{"formula": "reaction Ir(hfac)(CO)2(g) + 8 O3(g) + 5/2 H2(g) → Ir(s) + 5 CO2(g) + 2 CO(g) + 8 O2(g) + 6 HF(g)", "case": "hfac: hexafluoroacetylacetonate", "xc": "r2SCAN+rVV10//rev-vdW-DF2", "remark": "this method missed its lab check, putting depositions too far uphill", "ΔE_el for the reaction [eV]": -32.07, "Gibbs reaction energy at 200 °C, all gases at 1 bar each [eV]": -38.69, "Gibbs reaction energy at 300 °C, all gases at 1 bar each [eV]": -40.11, "Gibbs reaction energy at 400 °C, all gases at 1 bar each [eV]": -41.51}
{"formula": "reaction WO2Cl2(g) + 1/4 (CH3)3CNH2(g) → W(s) + CO2(g) + 2 HCl(g) + 1/4 NH3(g)", "xc": "r2SCAN+rVV10//rev-vdW-DF2", "remark": "this method missed its lab check, putting depositions too far uphill", "ΔE_el for the reaction [eV]": 2.15, "Gibbs reaction energy at 200 °C, all gases at 1 bar each [eV]": 0.77, "Gibbs reaction energy at 300 °C, all gases at 1 bar each [eV]": 0.52, "Gibbs reaction energy at 400 °C, all gases at 1 bar each [eV]": 0.27}
{"formula": "reaction MoBr4(g) + 3/2 Si2H6(g) → MoSi2(s) + SiBr4(g) + 9/2 H2(g)", "xc": "rev-vdW-DF2", "remark": "this method missed its lab check, putting depositions too far uphill", "ΔE_el for the reaction [eV]": -4.15, "Gibbs reaction energy at 200 °C, all gases at 1 bar each [eV]": -5.41, "Gibbs reaction energy at 300 °C, all gases at 1 bar each [eV]": -5.63, "Gibbs reaction energy at 400 °C, all gases at 1 bar each [eV]": -5.86}
{"formula": "reaction Mo(CH2CHCH2)Cp(CO)2(g) + 7 H2(g) → Mo(s) + CH2CCH2(g) + 2 CO(g) + 5 CH4(g)", "xc": "optB88-vdW//rev-vdW-DF2", "remark": "this method missed its lab check, putting depositions too far uphill", "ΔE_el for the reaction [eV]": -2.31, "Gibbs reaction energy at 200 °C, all gases at 1 bar each [eV]": -2.18, "Gibbs reaction energy at 300 °C, all gases at 1 bar each [eV]": -2.33, "Gibbs reaction energy at 400 °C, all gases at 1 bar each [eV]": -2.45}
{"formula": "reaction Co(iPr-dad)2(g) + 2 SiCl4(g) + 2 H2(g) → CoSi2(s) + 6 C2H4(g) + 4 HCN(g) + 8 HCl(g)", "case": "iPr-dad: 1,4-diisopropyl-1,4-diazabutadiene", "xc": "RPBE//rev-vdW-DF2", "remark": "this method missed its lab check, putting depositions too far uphill", "ΔE_el for the reaction [eV]": 11.98, "Gibbs reaction energy at 200 °C, all gases at 1 bar each [eV]": 0.81, "Gibbs reaction energy at 300 °C, all gases at 1 bar each [eV]": -1.25, "Gibbs reaction energy at 400 °C, all gases at 1 bar each [eV]": -3.31}
{"formula": "reaction [RhCl(CO)2]2(g) → 2 Rh(s) + 2 C(s) + 2 CO2(g) + Cl2(g)", "xc": "r2SCAN+rVV10//rev-vdW-DF2", "remark": "this method missed its lab check, putting depositions too far uphill", "ΔE_el for the reaction [eV]": 0.23, "Gibbs reaction energy at 200 °C, all gases at 1 bar each [eV]": -0.64, "Gibbs reaction energy at 300 °C, all gases at 1 bar each [eV]": -0.81, "Gibbs reaction energy at 400 °C, all gases at 1 bar each [eV]": -0.98}
{"formula": "reaction 5 Ti(CH3)2Cp2(g) + 12 SiHCl3(g) → Ti5Si3(s) + 9 SiCl4(g) + 10 CpH(g) + 5 C2H4(g) + 6 H2(g)", "xc": "RPBE//rev-vdW-DF2", "remark": "this method missed its lab check, putting depositions too far uphill", "ΔE_el for the reaction [eV]": 5.40, "Gibbs reaction energy at 200 °C, all gases at 1 bar each [eV]": -3.54, "Gibbs reaction energy at 300 °C, all gases at 1 bar each [eV]": -5.23, "Gibbs reaction energy at 400 °C, all gases at 1 bar each [eV]": -6.89}
{"formula": "reaction Ni(acac)2(g) + SiH4(g) → NiSi(s) + 2 Hacac(g) + H2(g)", "case": "Hacac: acetylacetone (enol), acac: acetylacetonate", "xc": "optB88-vdW//rev-vdW-DF2", "remark": "this method missed its lab check, putting depositions too far uphill", "ΔE_el for the reaction [eV]": -1.37, "Gibbs reaction energy at 200 °C, all gases at 1 bar each [eV]": -2.05, "Gibbs reaction energy at 300 °C, all gases at 1 bar each [eV]": -2.19, "Gibbs reaction energy at 400 °C, all gases at 1 bar each [eV]": -2.34}
{"formula": "reaction Co(tmeda)Cl2(g) + CH3OH(g) → Co(s) + CH3N(CH3)CHCHN(CH3)CH3(g) + HCHO(g) + H2(g) + 2 HCl(g)", "case": "tmeda: tetramethylethylenediamine", "xc": "rev-vdW-DF2", "remark": "this method missed its lab check, putting depositions too far uphill", "ΔE_el for the reaction [eV]": 2.81, "Gibbs reaction energy at 200 °C, all gases at 1 bar each [eV]": 0.28, "Gibbs reaction energy at 300 °C, all gases at 1 bar each [eV]": -0.13, "Gibbs reaction energy at 400 °C, all gases at 1 bar each [eV]": -0.54}
{"formula": "reaction Cu(hfac)(cod)(g) + 8 O3(g) + 5/2 H2(g) → Cu(s) + cod(g) + 5 CO2(g) + 8 O2(g) + 6 HF(g)", "case": "cod: 1,5-cyclooctadiene, hfac: hexafluoroacetylacetonate", "xc": "r2SCAN+rVV10//rev-vdW-DF2", "remark": "this method missed its lab check, putting depositions too far uphill", "ΔE_el for the reaction [eV]": -33.21, "Gibbs reaction energy at 200 °C, all gases at 1 bar each [eV]": -39.09, "Gibbs reaction energy at 300 °C, all gases at 1 bar each [eV]": -40.38, "Gibbs reaction energy at 400 °C, all gases at 1 bar each [eV]": -41.64}
{"formula": "the reaction 12 ScSi(s) + Sc(Me-amd)3(g) → 7 ScH2(s) + 6 ScN(s) + 12 SiC(s) + 13/2 H2(g)", "case": "Me-amd: N,N'-dimethylacetamidinate", "xc": "r2SCAN+rVV10//rev-vdW-DF2", "remark": "this method missed its lab check, putting depositions too far uphill", "ΔE_el for the reaction [eV]": -21.31, "Gibbs reaction energy at 200 °C, all gases at 1 bar each [eV]": -25.06, "Gibbs reaction energy at 300 °C, all gases at 1 bar each [eV]": -25.21, "Gibbs reaction energy at 400 °C, all gases at 1 bar each [eV]": -25.40}
{"formula": "reaction 2 HfSi(s) + SiH2Cl2(g) → 3/2 HfSi2(s) + 1/2 HfCl4(g) + H2(g)", "xc": "optB88-vdW//rev-vdW-DF2", "remark": "this method missed its lab check, putting depositions too far uphill", "ΔE_el for the reaction [eV]": -0.70, "Gibbs reaction energy at 200 °C, all gases at 1 bar each [eV]": -0.97, "Gibbs reaction energy at 300 °C, all gases at 1 bar each [eV]": -1.02, "Gibbs reaction energy at 400 °C, all gases at 1 bar each [eV]": -1.07}
{"formula": "the reaction Ni(CH2CHCH2)2(g) + 14/15 Si3H8(g) → NiSi2(s) + 4/5 SiH3CH2CHCH2(g) + 9/5 C2H4(g) + 29/15 H2(g)", "xc": "optB88-vdW//rev-vdW-DF2", "remark": "this method missed its lab check, putting depositions too far uphill", "ΔE_el for the reaction [eV]": -1.99, "Gibbs reaction energy at 200 °C, all gases at 1 bar each [eV]": -3.47, "Gibbs reaction energy at 300 °C, all gases at 1 bar each [eV]": -3.77, "Gibbs reaction energy at 400 °C, all gases at 1 bar each [eV]": -4.06}
{"formula": "reaction 13/5 Ti5Si3(s) + SiH3Cl(g) → 11/5 Ti5Si4(s) + 1/2 TiCl2(s) + 3/2 TiH2(s)", "xc": "RPBE//rev-vdW-DF2", "remark": "not checked against measurements", "ΔE_el for the reaction [eV]": -1.82, "Gibbs reaction energy at 200 °C, all gases at 1 bar each [eV]": -0.67, "Gibbs reaction energy at 300 °C, all gases at 1 bar each [eV]": -0.45, "Gibbs reaction energy at 400 °C, all gases at 1 bar each [eV]": -0.22}
{"formula": "overall reaction Pt(CH3)2(CO)2(g) + H2(g) = Pt(s) + 2CO(g) + 2CH4(g)", "xc": "r2SCAN+rVV10//rev-vdW-DF2", "remark": "this method missed its lab check, putting depositions too far uphill", "ΔE_el for the reaction [eV]": -0.86, "Gibbs reaction energy at 200 °C, all gases at 1 bar each [eV]": -2.01, "Gibbs reaction energy at 300 °C, all gases at 1 bar each [eV]": -2.25, "Gibbs reaction energy at 400 °C, all gases at 1 bar each [eV]": -2.48}
{"formula": "reaction Sc(N(CH3)2)3(g) + 1/3 Si3H8(g) → ScSi(s) + 3 CH3NCH2(g) + 17/6 H2(g)", "xc": "rev-vdW-DF2", "remark": "this method missed its lab check, putting depositions too far uphill", "ΔE_el for the reaction [eV]": 2.55, "Gibbs reaction energy at 200 °C, all gases at 1 bar each [eV]": -0.71, "Gibbs reaction energy at 300 °C, all gases at 1 bar each [eV]": -1.29, "Gibbs reaction energy at 400 °C, all gases at 1 bar each [eV]": -1.86}
{"formula": "reaction 8 HfN(s) + Hf(N(CH3)2)4(g) → 3 Hf3N4(s) + 2 C(s) + 6 CH4(g)", "xc": "optB88-vdW//rev-vdW-DF2", "remark": "this method missed its lab check, putting depositions too far uphill", "ΔE_el for the reaction [eV]": -7.22, "Gibbs reaction energy at 200 °C, all gases at 1 bar each [eV]": -10.26, "Gibbs reaction energy at 300 °C, all gases at 1 bar each [eV]": -10.79, "Gibbs reaction energy at 400 °C, all gases at 1 bar each [eV]": -11.31}
{"formula": "reaction Co(acac)3(g) + 1/3 Si3H8(g) → CoSi(s) + 9/2 C2H4(g) + 6 CO(g) + 17/6 H2(g)", "case": "acac: acetylacetonate", "xc": "RPBE//rev-vdW-DF2", "remark": "this method missed its lab check, putting depositions too far uphill", "ΔE_el for the reaction [eV]": 6.91, "Gibbs reaction energy at 200 °C, all gases at 1 bar each [eV]": -2.96, "Gibbs reaction energy at 300 °C, all gases at 1 bar each [eV]": -4.76, "Gibbs reaction energy at 400 °C, all gases at 1 bar each [eV]": -6.56}
{"formula": "reaction 0.3617 W(s) + H2O(g) → 0.02128 W17O47(s) + H2(g)", "xc": "r2SCAN+rVV10//rev-vdW-DF2", "remark": "not checked against measurements", "ΔE_el for the reaction [eV]": -0.68, "Gibbs reaction energy at 200 °C, all gases at 1 bar each [eV]": -0.66, "Gibbs reaction energy at 300 °C, all gases at 1 bar each [eV]": -0.62, "Gibbs reaction energy at 400 °C, all gases at 1 bar each [eV]": -0.59}
{"formula": "reaction 2 Ni(dmap)2(g) + SiHCl3(g) + H2(g) → Ni2Si(s) + 2 Hdmap(g) + 2 CH3N(CH3)CH2C(CH3)O(g) + 3 HCl(g)", "case": "Hdmap: 1-dimethylamino-2-propanol, dmap: 1-dimethylamino-2-propoxide", "xc": "optB88-vdW//rev-vdW-DF2", "remark": "this method missed its lab check, putting depositions too far uphill", "ΔE_el for the reaction [eV]": 1.45, "Gibbs reaction energy at 200 °C, all gases at 1 bar each [eV]": -1.76, "Gibbs reaction energy at 300 °C, all gases at 1 bar each [eV]": -2.39, "Gibbs reaction energy at 400 °C, all gases at 1 bar each [eV]": -3.02}
{"formula": "reaction Mo2N(s) + NH3(g) → 2 MoN(s) + 3/2 H2(g)", "xc": "RPBE//rev-vdW-DF2", "remark": "not checked against measurements", "ΔE_el for the reaction [eV]": 0.36, "Gibbs reaction energy at 200 °C, all gases at 1 bar each [eV]": 0.00, "Gibbs reaction energy at 300 °C, all gases at 1 bar each [eV]": -0.01, "Gibbs reaction energy at 400 °C, all gases at 1 bar each [eV]": -0.03}
{"formula": "gas–solid reaction HfBr4(g) + SiCl4(g) + 4 H2(g) -> HfSi(s) + 4 HBr(g) + 4 HCl(g)", "xc": "optB88-vdW//rev-vdW-DF2", "remark": "this method missed its lab check, putting depositions too far uphill", "ΔE_el for the reaction [eV]": 7.42, "Gibbs reaction energy at 200 °C, all gases at 1 bar each [eV]": 5.92, "Gibbs reaction energy at 300 °C, all gases at 1 bar each [eV]": 5.61, "Gibbs reaction energy at 400 °C, all gases at 1 bar each [eV]": 5.31}
{"formula": "the reaction Ti(N(CH3)2)3Cp(g) + SiH3N(CH3)2(g) → TiSi(s) + HN(CH3)2(g) + 3 CH3NCH2(g) + 5/2 C2H4(g)", "xc": "optB88-vdW//rev-vdW-DF2", "remark": "this method missed its lab check, putting depositions too far uphill", "ΔE_el for the reaction [eV]": 4.60, "Gibbs reaction energy at 200 °C, all gases at 1 bar each [eV]": 1.03, "Gibbs reaction energy at 300 °C, all gases at 1 bar each [eV]": 0.32, "Gibbs reaction energy at 400 °C, all gases at 1 bar each [eV]": -0.37}
{"formula": "the reaction 65/3 CuAl2(s) + Cu(hfac)(cod)(g) → 2/3 Al2O3(s) + 13/3 Al4C3(s) + 2 AlF3(s) + 68/3 CuAl(s) + 13/2 H2(g)", "case": "cod: 1,5-cyclooctadiene, hfac: hexafluoroacetylacetonate", "xc": "rev-vdW-DF2", "remark": "this method missed its lab check, putting depositions too far uphill", "ΔE_el for the reaction [eV]": -28.74, "Gibbs reaction energy at 200 °C, all gases at 1 bar each [eV]": -31.62, "Gibbs reaction energy at 300 °C, all gases at 1 bar each [eV]": -31.86, "Gibbs reaction energy at 400 °C, all gases at 1 bar each [eV]": -32.10}
{"formula": "reaction Ru(dmpd)2(g) + 1/2 CH3OH(g) → Ru(s) + 2 Hdmpd(g) + 1/2 CO(g)", "case": "Hdmpd: 2,4-dimethyl-1,3-pentadiene, dmpd: 2,4-dimethylpentadienyl", "xc": "rev-vdW-DF2", "remark": "this method missed its lab check, putting depositions too far uphill", "ΔE_el for the reaction [eV]": -0.43, "Gibbs reaction energy at 200 °C, all gases at 1 bar each [eV]": -1.65, "Gibbs reaction energy at 300 °C, all gases at 1 bar each [eV]": -1.90, "Gibbs reaction energy at 400 °C, all gases at 1 bar each [eV]": -2.14}
{"formula": "reaction 1/2 [Al(N(CH3)2)3]2(g) + NiCp(NO)(g) → NiAl(s) + CpH(g) + 3 CH3NCH2(g) + 1/2 N2(g) + H2O(g)", "xc": "RPBE//rev-vdW-DF2", "remark": "this method missed its lab check, putting depositions too far uphill", "ΔE_el for the reaction [eV]": 0.36, "Gibbs reaction energy at 200 °C, all gases at 1 bar each [eV]": -3.16, "Gibbs reaction energy at 300 °C, all gases at 1 bar each [eV]": -3.82, "Gibbs reaction energy at 400 °C, all gases at 1 bar each [eV]": -4.48}
{"formula": "reaction 9 Cu(hfac)(vtms)(g) + 67 [Al(CH3)2Cl]2(g) + 117/2 H2(g) → Cu9Al4(s) + 63 AlH(CH3)2(g) + 67 Al(CH3)Cl2(g) + 9 vtms(g) + 18 C2H2(g) + 18 CO(g) + 66 CH3(g) + 54 HF(g)", "case": "hfac: hexafluoroacetylacetonate, vtms: vinyltrimethylsilane, SiC5H12", "xc": "rev-vdW-DF2", "remark": "this method missed its lab check, putting depositions too far uphill", "ΔE_el for the reaction [eV]": 278.83, "Gibbs reaction energy at 200 °C, all gases at 1 bar each [eV]": 132.27, "Gibbs reaction energy at 300 °C, all gases at 1 bar each [eV]": 104.50, "Gibbs reaction energy at 400 °C, all gases at 1 bar each [eV]": 76.99}
{"formula": "reaction ZrCpCl3(g) + 2 SiH4(g) → ZrSi2(s) + CpH(g) + 2 H2(g) + 3 HCl(g)", "xc": "rev-vdW-DF2", "remark": "this method missed its lab check, putting depositions too far uphill", "ΔE_el for the reaction [eV]": 3.16, "Gibbs reaction energy at 200 °C, all gases at 1 bar each [eV]": 1.45, "Gibbs reaction energy at 300 °C, all gases at 1 bar each [eV]": 1.11, "Gibbs reaction energy at 400 °C, all gases at 1 bar each [eV]": 0.76}
{"formula": "reaction ZrCl4(g) + 5 [Al(CH3)2Cl]2(g) → ZrAl3(s) + 7 Al(CH3)Cl2(g) + 13 CH3(g)", "xc": "optB88-vdW//rev-vdW-DF2", "remark": "this method missed its lab check, putting depositions too far uphill", "ΔE_el for the reaction [eV]": 30.06, "Gibbs reaction energy at 200 °C, all gases at 1 bar each [eV]": 18.59, "Gibbs reaction energy at 300 °C, all gases at 1 bar each [eV]": 16.51, "Gibbs reaction energy at 400 °C, all gases at 1 bar each [eV]": 14.46}
{"formula": "reaction Ni(iPr-dad)2(g) + 2 (CH3)3CNH2(g) → Ni(s) + 6 CH3CH(CH3)NCH2(g)", "case": "iPr-dad: 1,4-diisopropyl-1,4-diazabutadiene", "xc": "optB88-vdW//rev-vdW-DF2", "remark": "this method missed its lab check, putting depositions too far uphill", "ΔE_el for the reaction [eV]": 4.10, "Gibbs reaction energy at 200 °C, all gases at 1 bar each [eV]": 0.90, "Gibbs reaction energy at 300 °C, all gases at 1 bar each [eV]": 0.31, "Gibbs reaction energy at 400 °C, all gases at 1 bar each [eV]": -0.27}
{"formula": "reaction 5/2 W(s) + CH3CH2I(g) → 1/2 WI2(s) + 2 WC(s) + 5/2 H2(g)", "xc": "RPBE//rev-vdW-DF2", "remark": "not checked against measurements", "ΔE_el for the reaction [eV]": 0.36, "Gibbs reaction energy at 200 °C, all gases at 1 bar each [eV]": -0.67, "Gibbs reaction energy at 300 °C, all gases at 1 bar each [eV]": -0.79, "Gibbs reaction energy at 400 °C, all gases at 1 bar each [eV]": -0.90}
{"formula": "reaction 5 Mo(CO)6(g) + 3/2 Si2H6(g) -> Mo5Si3(s) + 30 CO(g) + 9/2 H2(g), per formula unit of Mo5Si3", "xc": "RPBE//rev-vdW-DF2", "remark": "this method missed its lab check, putting depositions too far uphill", "ΔE_el for the reaction [eV]": 19.47, "Gibbs reaction energy at 200 °C, all gases at 1 bar each [eV]": -0.79, "Gibbs reaction energy at 300 °C, all gases at 1 bar each [eV]": -4.63, "Gibbs reaction energy at 400 °C, all gases at 1 bar each [eV]": -8.42}